Simulation summary

Compound & Case & Method & Remark & Trap energy E$_T$ − E$_V$ for the +1/0 transition, with respect to the a-Si$_3$N$_4$ valence band [eV] \\
\hline
N interstitial defect near the interface between SiO$_2$ and the underlying Si$_3$N$_4$ & 1.1 Å into the amorphous SiO2 from interface 2, bonded to 1 N + 1 Si at charge +1, bonded to 3 Si at charge -3 & HISS & one site in one model; a metastable level in HSE06; its depth differs with its charge; the same calculation in HSE06 missed its lab check & 1.14 \\